Task: estimate the r2SCAN result for Sr2Ni4ZnAs3 (P-4m2).
Answer: reflectivity for light of wavelength 450 nm 37 %, reflectivity for light of wavelength 550 nm 49 %, reflectivity for light of wavelength 633 nm 60 % and reflectivity for light of wavelength 650 nm 60 %

Q: What does r2SCAN+rVV10 give for monoclinic Sc5SbTe5 (C2/m)?
A: The reflectivity for light of wavelength 450 nm is 37 %, the reflectivity for light of wavelength 550 nm is 35 %, the reflectivity for light of wavelength 633 nm is 32 % and the reflectivity for light of wavelength 650 nm is 32 %.

Task: estimate the r2SCAN result for BaPt3In4 (R-3m).
Answer: reflectivity for light of wavelength 450 nm 44 %, reflectivity for light of wavelength 550 nm 68 %, reflectivity for light of wavelength 633 nm 69 % and reflectivity for light of wavelength 650 nm 69 %

Task: estimate the r2SCAN result for orthorhombic ScHfGa4 intermetallic (Immm).
Answer: reflectivity for light of wavelength 450 nm 55 %, reflectivity for light of wavelength 550 nm 51 %, reflectivity for light of wavelength 633 nm 53 % and reflectivity for light of wavelength 650 nm 53 %

Task: estimate the r2SCAN result for tetragonal YMg9Cu2 intermetallic (I41/amd).
Answer: reflectivity for light of wavelength 450 nm 72 %, reflectivity for light of wavelength 550 nm 69 %, reflectivity for light of wavelength 633 nm 72 % and reflectivity for light of wavelength 650 nm 73 %

Q: What does r2SCAN give for Au8ZnIn2 (Immm)?
A: The reflectivity for light of wavelength 450 nm is 69 %, the reflectivity for light of wavelength 550 nm is 74 %, the reflectivity for light of wavelength 633 nm is 79 % and the reflectivity for light of wavelength 650 nm is 80 %.

Q: What does r2SCAN give for tetragonal CaTaRh2 intermetallic (P4/mmm)?
A: The reflectivity for light of wavelength 450 nm is 50 %, the reflectivity for light of wavelength 550 nm is 45 %, the reflectivity for light of wavelength 633 nm is 43 % and the reflectivity for light of wavelength 650 nm is 44 %.

Q: What does r2SCAN give for Ba3Zn2In4 (C2/m)?
A: The reflectivity for light of wavelength 450 nm is 50 %, the reflectivity for light of wavelength 550 nm is 57 %, the reflectivity for light of wavelength 633 nm is 59 % and the reflectivity for light of wavelength 650 nm is 59 %.

Task: estimate the r2SCAN+rVV10 result for tetragonal Sn4TeSe4 (I4/m).
Answer: reflectivity for light of wavelength 450 nm 55 %, reflectivity for light of wavelength 550 nm 55 %, reflectivity for light of wavelength 633 nm 47 % and reflectivity for light of wavelength 650 nm 45 %

Q: What does r2SCAN give for monoclinic Sc6AsTe3S2 (C2/m)?
A: The reflectivity for light of wavelength 450 nm is 26 %, the reflectivity for light of wavelength 550 nm is 33 %, the reflectivity for light of wavelength 633 nm is 41 % and the reflectivity for light of wavelength 650 nm is 42 %.

Q: What does r2SCAN give for orthorhombic chromium uranium sulfide (CrUS3) (Pnma)?
A: The reflectivity for light of wavelength 450 nm is 29 %, the reflectivity for light of wavelength 550 nm is 24 %, the reflectivity for light of wavelength 633 nm is 26 % and the reflectivity for light of wavelength 650 nm is 26 %.

Task: estimate the r2SCAN result for orthorhombic lanthanum indium nitride (La4InN) (Cmcm).
Answer: reflectivity for light of wavelength 450 nm 49 %, reflectivity for light of wavelength 550 nm 56 %, reflectivity for light of wavelength 633 nm 58 % and reflectivity for light of wavelength 650 nm 57 %

Task: estimate the r2SCAN result for tetragonal Sm2CoGa8 intermetallic (P4/mmm).
Answer: reflectivity for light of wavelength 450 nm 60 %, reflectivity for light of wavelength 550 nm 61 %, reflectivity for light of wavelength 633 nm 65 % and reflectivity for light of wavelength 650 nm 64 %

Task: estimate the r2SCAN result for tetragonal hafnium niobium germanide (Hf2NbGe2) (P4/mbm).
Answer: reflectivity for light of wavelength 450 nm 43 %, reflectivity for light of wavelength 550 nm 45 %, reflectivity for light of wavelength 633 nm 46 % and reflectivity for light of wavelength 650 nm 47 %

Task: estimate the r2SCAN result for orthorhombic yttrium americium oxide (YAm2O6) (Immm).
Answer: reflectivity for light of wavelength 450 nm 15 %, reflectivity for light of wavelength 550 nm 11 %, reflectivity for light of wavelength 633 nm 16 % and reflectivity for light of wavelength 650 nm 16 %

Q: What does r2SCAN give for orthorhombic Ba4AgZn3 intermetallic (Pmm2)?
A: The reflectivity for light of wavelength 450 nm is 43 %, the reflectivity for light of wavelength 550 nm is 58 %, the reflectivity for light of wavelength 633 nm is 64 % and the reflectivity for light of wavelength 650 nm is 64 %.

Task: estimate the r2SCAN result for Pd8CuSi2 (C2/m).
Answer: reflectivity for light of wavelength 450 nm 53 %, reflectivity for light of wavelength 550 nm 57 %, reflectivity for light of wavelength 633 nm 59 % and reflectivity for light of wavelength 650 nm 60 %

Q: What does r2SCAN give for CaAu3In2 (P6/mmm)?
A: The reflectivity for light of wavelength 450 nm is 53 %, the reflectivity for light of wavelength 550 nm is 58 %, the reflectivity for light of wavelength 633 nm is 65 % and the reflectivity for light of wavelength 650 nm is 66 %.

Task: estimate the r2SCAN result for tetragonal Ru2HfSn intermetallic (P4/mmm).
Answer: reflectivity for light of wavelength 450 nm 45 %, reflectivity for light of wavelength 550 nm 45 %, reflectivity for light of wavelength 633 nm 45 % and reflectivity for light of wavelength 650 nm 44 %

Q: What does r2SCAN give for trigonal Pd7Cu4Sn intermetallic (P-3m1)?
A: The reflectivity for light of wavelength 450 nm is 54 %, the reflectivity for light of wavelength 550 nm is 60 %, the reflectivity for light of wavelength 633 nm is 64 % and the reflectivity for light of wavelength 650 nm is 65 %.

Task: estimate the r2SCAN result for hexagonal ordered Zr0.5Ti0.5Rh3 (P63/mmc).
Answer: reflectivity for light of wavelength 450 nm 62 %, reflectivity for light of wavelength 550 nm 61 %, reflectivity for light of wavelength 633 nm 59 % and reflectivity for light of wavelength 650 nm 58 %

Q: What does r2SCAN give for HfAuZn11 (C2/m)?
A: The reflectivity for light of wavelength 450 nm is 59 %, the reflectivity for light of wavelength 550 nm is 58 %, the reflectivity for light of wavelength 633 nm is 60 % and the reflectivity for light of wavelength 650 nm is 60 %.

Task: estimate the r2SCAN result for cubic Rh2NbIn intermetallic (Fm-3m).
Answer: reflectivity for light of wavelength 450 nm 57 %, reflectivity for light of wavelength 550 nm 45 %, reflectivity for light of wavelength 633 nm 48 % and reflectivity for light of wavelength 650 nm 48 %

Q: What does r2SCAN give for orthorhombic palladium indium sulfide (Pd8In2S) (Immm)?
A: The reflectivity for light of wavelength 450 nm is 53 %, the reflectivity for light of wavelength 550 nm is 54 %, the reflectivity for light of wavelength 633 nm is 59 % and the reflectivity for light of wavelength 650 nm is 59 %.